With hybrid DFT (HSE06), we obtain for the (11-20) surface of Hf2ZrC2N (P-3m1) (4.9 Å film) a DOS near E_F (about ±0.2 eV) of 0.319 states/eV per atom. With vdW-DF-cx, we obtain for a tetragonal RuCrTa6(100) slab (I4/mmm, #139) (t_film = 11.2 Å) a DOS near E_F (about ±0.2 eV) of 0.956 states/eV per atom.